Simulation summary

Compound  Space group  Functional  Remark  top zone-centre optical mode [cm^-1]
Fe-Co-Ni compound Fe2CoNi  I4/mmm  MACE-MPA-0 (machine-learned potential)  without LO-TO splitting  223